{"compound": "(1 1 0)-oriented Heusler Co2ZnGe surface", "method": "RPBE", "remark": "on (110), S nearest to Co, H to Zn", "dissociative adsorption barrier of gas-phase H2S (RPBE) [eV]": 0.04}
{"compound": "(2 0 1)-oriented Fe2CoB2 surface", "space_group": "#127", "method": "RPBE", "remark": "on (201), S next to Co and Fe, H to Fe", "dissociative adsorption barrier of gas-phase H2S (RPBE) [eV]": 0.07}